Calculated properties

| Formula | Symmetry | Method | Remark | Result |
|---|---|---|---|---|
| RbIr2F11 | Ibam, No. 72 | DFT-r2SCAN | - | shortest Ir–F bond length 1.85 Å; shortest Rb–F bond length 2.89 Å |
| ScMoMn4 | F-43m | DFT-r2SCAN | metallic, and in good metals electrons carry most of the heat | Pugh's ductility index (B/G) 1.35; longitudinal speed of sound 5.16 km s⁻¹; speed of sound (transverse waves) 3.15 km s⁻¹; mean sound velocity v_m 3.48 km s⁻¹; Θ_D 419 K; glass limit of κ_lat 1.0 W/(m·K) |